1. SrAu$_{2}$In$_{2}$(013) (Pnma, #62): r2SCAN vacuum work function 3.62 eV
2. HfAu(110) (P4/nmm, #129): r2SCAN vacuum work function 4.46 eV
3. alpha-ZrPt(010): r2SCAN+rVV10 vacuum work function 3.86 eV
4. BiCuS(201) (Pnma, #62): r2SCAN vacuum work function 4.32 eV
5. Ca2Pd4As3 (P-62m), (10-10) surface: r2SCAN vacuum work function 3.56 eV
6. HfMnAs(101) (Pnma, #62): r2SCAN vacuum work function 3.82 eV
7. BaAl$_{2}$Si$_{2}$(100) (Pnma, #62): r2SCAN vacuum work function 2.31 eV
8. V3SiC (Cmcm), (150) surface: r2SCAN+rVV10 vacuum work function 4.34 eV